Calculated properties

1H-CaAlSi by r²SCAN -> highest phonon energy 57 meV